formula & symmetry & method & result \\
\hline
Pt3Au2 & R-3m & r2SCAN meta-GGA & spin polarisation of the current, negative for the minority spin 0.00 %; lowest plasma frequency of any direction 5.84 eV; highest plasma frequency of any direction 7.19 eV; resistivity times mean free path 6.6 10⁻¹⁶ Ω m²; resistivity times mean free path, along the best axis 5.7 10⁻¹⁶ Ω m²; resistivity times mean free path, along the worst axis 10.1 10⁻¹⁶ Ω m² \\
orthorhombic Pb2TlSe3 & Immm, #71 & r2SCAN+rVV10 & spin polarisation of the current, negative for the minority spin 0.00 %; root-mean-square Fermi velocity 5.89 10⁵ m/s; lowest plasma frequency of any direction 2.54 eV; resistivity times mean free path 33.9 10⁻¹⁶ Ω m²; resistivity times mean free path, along the best axis 23.4 10⁻¹⁶ Ω m²; resistivity times mean free path, along the worst axis 44.3 10⁻¹⁶ Ω m² \\
Y2Ir2Sn & C2/c & r2SCAN+rVV10 & spin polarisation of the current, negative for the minority spin 0.00 %; root-mean-square Fermi velocity 2.79 10⁵ m/s; lowest plasma frequency of any direction 2.26 eV; resistivity times mean free path 22.0 10⁻¹⁶ Ω m²; resistivity times mean free path, along the best axis 18.1 10⁻¹⁶ Ω m²; resistivity times mean free path, along the worst axis 28.4 10⁻¹⁶ Ω m² \\
trigonal Y3C2 & P-3m1, #164 & r2SCAN meta-GGA & spin polarisation of the current, negative for the minority spin 0.00 %; lowest plasma frequency of any direction 1.05 eV; highest plasma frequency of any direction 2.53 eV; resistivity times mean free path 32.6 10⁻¹⁶ Ω m²; resistivity times mean free path, along the best axis 23.7 10⁻¹⁶ Ω m²; resistivity times mean free path, along the worst axis 129.1 10⁻¹⁶ Ω m² \\
orthorhombic Pd2CaSi & Pnma, #62 & r2SCAN meta-GGA & spin polarisation of the current, negative for the minority spin 0.00 %; lowest plasma frequency of any direction 3.34 eV; highest plasma frequency of any direction 4.28 eV; resistivity times mean free path 18.9 10⁻¹⁶ Ω m²; resistivity times mean free path, along the best axis 14.7 10⁻¹⁶ Ω m²; resistivity times mean free path, along the worst axis 23.6 10⁻¹⁶ Ω m² \\
cubic NiRe3Ti4 & Im-3m, #229 & r2SCAN meta-GGA & spin polarisation of the current, negative for the minority spin 6 %; lowest plasma frequency of any direction 5.01 eV; highest plasma frequency of any direction 5.01 eV; resistivity times mean free path 9.6 10⁻¹⁶ Ω m²; resistivity times mean free path, along the best axis 9.6 10⁻¹⁶ Ω m²; resistivity times mean free path, along the worst axis 9.6 10⁻¹⁶ Ω m² \\
hexagonal InLu2C & P6_3/mmc, #194 & r2SCAN meta-GGA & spin polarisation of the current, negative for the minority spin 0.00 %; lowest plasma frequency of any direction 0.56 eV; highest plasma frequency of any direction 4.52 eV; resistivity times mean free path 28.3 10⁻¹⁶ Ω m²; resistivity times mean free path, along the best axis 19.3 10⁻¹⁶ Ω m²; resistivity times mean free path, along the worst axis 389.9 10⁻¹⁶ Ω m² \\
Hf2GeAs3 & P-4m2 & r2SCAN meta-GGA & spin polarisation of the current, negative for the minority spin 0.00 %; lowest plasma frequency of any direction 2.16 eV; highest plasma frequency of any direction 4.68 eV; resistivity times mean free path 21.2 10⁻¹⁶ Ω m²; resistivity times mean free path, along the best axis 16.5 10⁻¹⁶ Ω m²; resistivity times mean free path, along the worst axis 48.9 10⁻¹⁶ Ω m² \\
Sr4CaSi3 & I4/mcm & r2SCAN meta-GGA & spin polarisation of the current, negative for the minority spin 0.00 %; lowest plasma frequency of any direction 0.43 eV; highest plasma frequency of any direction 0.50 eV; resistivity times mean free path 532.2 10⁻¹⁶ Ω m²; resistivity times mean free path, along the best axis 474.6 10⁻¹⁶ Ω m²; resistivity times mean free path, along the worst axis 702.4 10⁻¹⁶ Ω m² \\
cubic InRuSc2 & Fm-3m, #225 & r2SCAN meta-GGA & spin polarisation of the current, negative for the minority spin 0.00 %; lowest plasma frequency of any direction 4.50 eV; highest plasma frequency of any direction 4.50 eV; resistivity times mean free path 12.9 10⁻¹⁶ Ω m²; resistivity times mean free path, along the best axis 12.9 10⁻¹⁶ Ω m²; resistivity times mean free path, along the worst axis 12.9 10⁻¹⁶ Ω m² \\
alpha-MoSi2 & - & r2SCAN meta-GGA & spin polarisation of the current, negative for the minority spin 0.00 %; lowest plasma frequency of any direction 2.15 eV; highest plasma frequency of any direction 2.64 eV; resistivity times mean free path 58.8 10⁻¹⁶ Ω m²; resistivity times mean free path, along the best axis 50.1 10⁻¹⁶ Ω m²; resistivity times mean free path, along the worst axis 64.4 10⁻¹⁶ Ω m² \\
tetragonal ZnAuPt2 & P4/mmm, #123 & r2SCAN meta-GGA & spin polarisation of the current, negative for the minority spin 0.00 %; lowest plasma frequency of any direction 7.21 eV; highest plasma frequency of any direction 7.52 eV; resistivity times mean free path 8.9 10⁻¹⁶ Ω m²; resistivity times mean free path, along the best axis 8.3 10⁻¹⁶ Ω m²; resistivity times mean free path, along the worst axis 10.5 10⁻¹⁶ Ω m² \\
cubic RhMgSb & F-43m, #216 & r2SCAN meta-GGA & spin polarisation of the current, negative for the minority spin 0.00 %; lowest plasma frequency of any direction 6.72 eV; highest plasma frequency of any direction 6.72 eV; resistivity times mean free path 8.8 10⁻¹⁶ Ω m²; resistivity times mean free path, along the best axis 8.8 10⁻¹⁶ Ω m²; resistivity times mean free path, along the worst axis 8.8 10⁻¹⁶ Ω m² \\
Hf3AlN & Cmcm & r2SCAN meta-GGA & spin polarisation of the current, negative for the minority spin 0.00 %; lowest plasma frequency of any direction 1.84 eV; highest plasma frequency of any direction 5.62 eV; resistivity times mean free path 15.6 10⁻¹⁶ Ω m²; resistivity times mean free path, along the best axis 8.2 10⁻¹⁶ Ω m²; resistivity times mean free path, along the worst axis 57.6 10⁻¹⁶ Ω m² \\
KCu6P2 & P4/mmm & r2SCAN meta-GGA & spin polarisation of the current, negative for the minority spin 0.00 %; lowest plasma frequency of any direction 1.27 eV; highest plasma frequency of any direction 5.58 eV; resistivity times mean free path 15.7 10⁻¹⁶ Ω m²; resistivity times mean free path, along the best axis 10.8 10⁻¹⁶ Ω m²; resistivity times mean free path, along the worst axis 209.0 10⁻¹⁶ Ω m² \\
CsCl-type AuY & - & r2SCAN+rVV10 & spin polarisation of the current, negative for the minority spin 0.00 %; root-mean-square Fermi velocity 7.44 10⁵ m/s; lowest plasma frequency of any direction 5.64 eV; resistivity times mean free path 11.9 10⁻¹⁶ Ω m²; resistivity times mean free path, along the best axis 11.9 10⁻¹⁶ Ω m²; resistivity times mean free path, along the worst axis 11.9 10⁻¹⁶ Ω m² \\
rhombohedral Mo6Nb & R-3m, #166 & r2SCAN meta-GGA & spin polarisation of the current, negative for the minority spin 0.00 %; lowest plasma frequency of any direction 7.15 eV; highest plasma frequency of any direction 7.63 eV; resistivity times mean free path 7.8 10⁻¹⁶ Ω m²; resistivity times mean free path, along the best axis 7.2 10⁻¹⁶ Ω m²; resistivity times mean free path, along the worst axis 8.2 10⁻¹⁶ Ω m² \\
orthorhombic Y5Si2Sb2 & Cmce, #64 & r2SCAN meta-GGA & spin polarisation of the current, negative for the minority spin 0.00 %; lowest plasma frequency of any direction 1.43 eV; highest plasma frequency of any direction 2.20 eV; resistivity times mean free path 33.8 10⁻¹⁶ Ω m²; resistivity times mean free path, along the best axis 28.8 10⁻¹⁶ Ω m²; resistivity times mean free path, along the worst axis 50.3 10⁻¹⁶ Ω m² \\
tetragonal Nb4CsO5F & P4/mmm, #123 & r2SCAN meta-GGA & spin polarisation of the current, negative for the minority spin 0.00 %; lowest plasma frequency of any direction 0.68 eV; highest plasma frequency of any direction 3.06 eV; resistivity times mean free path 36.8 10⁻¹⁶ Ω m²; resistivity times mean free path, along the best axis 25.4 10⁻¹⁶ Ω m²; resistivity times mean free path, along the worst axis 353.1 10⁻¹⁶ Ω m² \\
rhombohedral In2Ni3S2 & R-3m, #166 & r2SCAN+rVV10 & spin polarisation of the current, negative for the minority spin 0.00 %; root-mean-square Fermi velocity 4.00 10⁵ m/s; lowest plasma frequency of any direction 2.44 eV; resistivity times mean free path 19.3 10⁻¹⁶ Ω m²; resistivity times mean free path, along the best axis 15.9 10⁻¹⁶ Ω m²; resistivity times mean free path, along the worst axis 34.0 10⁻¹⁶ Ω m² \\
tetragonal Ag2PSe4 & I-42m, #121 & r2SCAN meta-GGA & spin polarisation of the current, negative for the minority spin 0.00 %; lowest plasma frequency of any direction 2.07 eV; highest plasma frequency of any direction 2.29 eV; resistivity times mean free path 31.7 10⁻¹⁶ Ω m²; resistivity times mean free path, along the best axis 29.8 10⁻¹⁶ Ω m²; resistivity times mean free path, along the worst axis 32.7 10⁻¹⁶ Ω m² \\
monoclinic In3Se2S2 & C2/m, #12 & r2SCAN meta-GGA & spin polarisation of the current, negative for the minority spin 0.00 %; lowest plasma frequency of any direction 1.67 eV; highest plasma frequency of any direction 4.04 eV; resistivity times mean free path 34.1 10⁻¹⁶ Ω m²; resistivity times mean free path, along the best axis 24.7 10⁻¹⁶ Ω m²; resistivity times mean free path, along the worst axis 133.5 10⁻¹⁶ Ω m² \\
orthorhombic IrNi3Y4 & Pmm2, #25 & r2SCAN meta-GGA & spin polarisation of the current, negative for the minority spin 0.00 %; lowest plasma frequency of any direction 2.38 eV; highest plasma frequency of any direction 4.22 eV; resistivity times mean free path 15.3 10⁻¹⁶ Ω m²; resistivity times mean free path, along the best axis 11.6 10⁻¹⁶ Ω m²; resistivity times mean free path, along the worst axis 33.8 10⁻¹⁶ Ω m² \\
Ti5Ir3 & P4/mmm & r2SCAN meta-GGA & spin polarisation of the current, negative for the minority spin 0.00 %; lowest plasma frequency of any direction 1.90 eV; highest plasma frequency of any direction 3.43 eV; resistivity times mean free path 18.5 10⁻¹⁶ Ω m²; resistivity times mean free path, along the best axis 14.6 10⁻¹⁶ Ω m²; resistivity times mean free path, along the worst axis 39.7 10⁻¹⁶ Ω m² \\
B20-type MnGe & - & r2SCAN meta-GGA & spin polarisation of the current, negative for the minority spin 0.00 %; lowest plasma frequency of any direction 2.05 eV; highest plasma frequency of any direction 2.05 eV; resistivity times mean free path 29.7 10⁻¹⁶ Ω m²; resistivity times mean free path, along the best axis 29.7 10⁻¹⁶ Ω m²; resistivity times mean free path, along the worst axis 29.7 10⁻¹⁶ Ω m² \\
rhombohedral In5MgS8 & R-3m, #166 & r2SCAN meta-GGA & spin polarisation of the current, negative for the minority spin 0.00 %; lowest plasma frequency of any direction 2.75 eV; highest plasma frequency of any direction 3.14 eV; resistivity times mean free path 37.7 10⁻¹⁶ Ω m²; resistivity times mean free path, along the best axis 32.7 10⁻¹⁶ Ω m²; resistivity times mean free path, along the worst axis 40.8 10⁻¹⁶ Ω m² \\
orthorhombic RhBa & Cmcm, #63 & r2SCAN+rVV10 & spin polarisation of the current, negative for the minority spin 0.00 %; root-mean-square Fermi velocity 4.19 10⁵ m/s; lowest plasma frequency of any direction 1.97 eV; resistivity times mean free path 23.6 10⁻¹⁶ Ω m²; resistivity times mean free path, along the best axis 12.5 10⁻¹⁶ Ω m²; resistivity times mean free path, along the worst axis 46.3 10⁻¹⁶ Ω m² \\
Ti4Ni3 & R-3 & r2SCAN meta-GGA & spin polarisation of the current, negative for the minority spin 0.00 %; lowest plasma frequency of any direction 1.66 eV; highest plasma frequency of any direction 2.72 eV; resistivity times mean free path 20.7 10⁻¹⁶ Ω m²; resistivity times mean free path, along the best axis 12.2 10⁻¹⁶ Ω m²; resistivity times mean free path, along the worst axis 31.6 10⁻¹⁶ Ω m² \\
Li3Al2 & R-3m & r2SCAN meta-GGA & spin polarisation of the current, negative for the minority spin 0.00 % \\
hexagonal AlTa3C2 & P6_3/mmc, #194 & r2SCAN meta-GGA & spin polarisation of the current, negative for the minority spin 0.00 %; lowest plasma frequency of any direction 1.57 eV; highest plasma frequency of any direction 1.83 eV; resistivity times mean free path 79.1 10⁻¹⁶ Ω m²; resistivity times mean free path, along the best axis 73.5 10⁻¹⁶ Ω m²; resistivity times mean free path, along the worst axis 93.4 10⁻¹⁶ Ω m² \\
rhombohedral Pd4Ni3 & R-3m, #166 & r2SCAN meta-GGA & spin polarisation of the current, negative for the minority spin 0.00 %; lowest plasma frequency of any direction 2.21 eV; highest plasma frequency of any direction 6.37 eV; resistivity times mean free path 11.2 10⁻¹⁶ Ω m²; resistivity times mean free path, along the best axis 8.0 10⁻¹⁶ Ω m²; resistivity times mean free path, along the worst axis 57.1 10⁻¹⁶ Ω m² \\
Pd4Au3 & C2/m & r2SCAN meta-GGA & spin polarisation of the current, negative for the minority spin 0.00 %; lowest plasma frequency of any direction 4.51 eV; highest plasma frequency of any direction 5.00 eV; resistivity times mean free path 10.6 10⁻¹⁶ Ω m²; resistivity times mean free path, along the best axis 9.9 10⁻¹⁶ Ω m²; resistivity times mean free path, along the worst axis 11.4 10⁻¹⁶ Ω m² \\